## cubic GaCoRuTi [F-43m], P = 8 GPa
HISS results
lowest zone-centre optic mode frequency (negative when imaginary): 253.2 cm^-1

## orthorhombic GaRuAg [Pmmm]
SevenNet-l3i5 (machine-learned potential) results
bulk modulus B0: 122 GPa

## monoclinic Ca4Sr2TeS5 [C2]
PET-MAD-S 1.6 (machine-learned potential) results
bulk modulus B0: 53 GPa

## AgSbSn [I4mm]
BEEF-vdW results
remark: doubtful
average Fermi velocity: 8.055 10⁵ m/s

## rhombohedral Pb4SSe3 [R3m]
DFT (PBEsol) results
remark: doubtful
average high-frequency dielectric constant: 7.972
mean long-wavelength refractive index: 2.824

## CdZn4Se5 [I-4m2]
DFT (r2SCAN) results
atomic volume: 23.9 A^3/atom

## trigonal Zr2Se [P-3m1], at the lattice parameters of Zr2S
DFT (r2SCAN) results
remark: without LO-TO splitting
highest Γ-point phonon frequency: 275 cm^-1

## InTeS [Cmcm], at 3 GPa
hybrid DFT (HSE06) results
remark: without LO-TO splitting
highest Γ-point phonon frequency: 263 cm^-1

## trigonal B3PAsSb [P3m1], (0001) in-plane biaxial strain of -1.5%
DFT (r2SCAN) results
theoretical E_gap: 0.50 eV

## cubic InY3N [Pm-3m]
AM05 results
isotropic Poisson ratio (VRH): 0.199
longitudinal acoustic velocity (polycrystalline average): 5.505 km/s
speed of sound (shear waves, polycrystal): 3.376 km/s
elastic Debye temperature θD: 397.3 K

## tetragonal Li2NaRbSe2 [P4mm], at the lattice parameters of RbNaLi2S2
HSE12 results
theoretical minimum direct band gap: 3.440 eV

## orthorhombic Zn3CdS3Se [Pmm2]
r2SCAN+D3(BJ) results
lowest zone-centre optic mode frequency (negative when imaginary): 54.21 cm^-1
average high-frequency dielectric constant: 5.708
mean long-wavelength refractive index: 2.389

## Pb4SSe2Te [R3m], +3% biaxial strain in the (11-20) plane
GFN1-xTB (tight binding) results
atomic volume: 27.1 A^3/atom

## monoclinic Pb4SrBaAs4 [P2/m]
rVV10 results
Voigt–Reuss–Hill shear modulus: 20.47 GPa
aggregate Young's modulus Y (VRH): 51.31 GPa
isotropic Poisson ratio (VRH): 0.253
longitudinal acoustic velocity (polycrystalline average): 2.984 km/s
speed of sound (shear waves, polycrystal): 1.715 km/s
elastic Debye temperature θD: 178.1 K

## hexagonal Tl3CO3F [P6_3/m]
SevenNet-0 (machine-learned potential) results
Voigt–Reuss–Hill shear modulus: 6.75 GPa
aggregate Young's modulus Y (VRH): 17.93 GPa
single-crystal elastic constant C11: 37.51 GPa
single-crystal elastic constant C12: 12.78 GPa
single-crystal elastic constant C13: 8.85 GPa
single-crystal elastic constant C33: 25.07 GPa

## tetragonal Al5P3As2 [I-4m2]
PET-OMAD-S (machine-learned potential) results
remark: without LO-TO splitting
highest Γ-point phonon frequency: 458 cm^-1

## CsKBe2Br6 [Cm], +1.5% biaxial strain in the (100) plane
DFT (r2SCAN) results
atomic volume: 33.1 A^3/atom

## rhombohedral LuNaAs2O6 [R3]
DFT (PBEsol) results
electron effective mass m*: 0.84 m_0

## SrMgAu2Sn2 [P-3m1]
SevenNet-0 (machine-learned potential) results
Voigt–Reuss–Hill shear modulus: 10.86 GPa
aggregate Young's modulus Y (VRH): 30.42 GPa
single-crystal elastic constant C11: 85.68 GPa
single-crystal elastic constant C12: 62.23 GPa
single-crystal elastic constant C13: 35.97 GPa
single-crystal elastic constant C33: 51.75 GPa

## K2CdO2 [I4/mmm]
DFT (r2SCAN) results
remark: doubtful
hole conductivity effective mass (directional harmonic mean): 2.421 m_0

## tetragonal PbCdLi2O4 [I-42m]
DFT (PBEsol) results
formation energy: -1.34 eV/atom

## tetragonal CuPt2W [P4/mmm]
PET-OMat-S (machine-learned potential) results
single-crystal elastic constant C44: 107.0 GPa
isotropic Poisson ratio (VRH): 0.318
longitudinal acoustic velocity (polycrystalline average): 4.283 km/s
speed of sound (shear waves, polycrystal): 2.211 km/s
elastic Debye temperature θD: 300.7 K

## Tl6WO12 [R-3]
DFT (r2SCAN) results
mass density: 10.27 g/cm^3
mean nearest-neighbour distance: 2.052 Å
lattice parameter a: 9.769 Å
c lattice constant: 9.399 Å
⟨d⟩ from the Tl site to its 6 NNs: 2.300 Å

## tetragonal Ga4InN5 [I-4m2]
DFT (PBEsol) results
remark: doubtful
hole conductivity effective mass (directional harmonic mean): 0.286 m_0